Computed values

HSE06 on r²SCAN geometries gives an O atom (bonded to 1 In, 1 Ga and 1 Zn; 2.73 Å from the defect) at an O vacancy holding one H (charge -1; as H on metal; the missing O was bonded to 1 In, 1 Ga and 2 Zn; nearest metals Zn at 1.8 Å, In at 2.0 Å, Ga at 2.2 Å, Zn at 2.3 Å and In at 3.4 Å) in a-InGaZnO<sub>4</sub> model prepared by cooling at 270 K/ps (remark: such values missed their lab check; a learned potential made the glass; it may ionize in a larger cell; metals trap two of the electrons, and in HSE06 such forms are almost never as stable as charge +1; includes a lasting rearrangement of the glass) a nuclear quadrupole coupling constant C_Q of ¹⁷O of 5.79 MHz.